First-principles data

zinc-blende beryllium polonide | HSE06 | HSE06 minimum direct VB1–VB2 splitting near the VBM 0.00 eV
NaInS2 in R-3m, carriers: holes | HSE06 | HSE06 minimum direct VB1–VB2 splitting near the VBM 0.04 eV
Ga₂GeS in I-42d | HSE06 | HSE06 minimum direct VB1–VB2 splitting near the VBM 0.01 eV | assured HSE06 hole DOS effective mass 1.52 m_e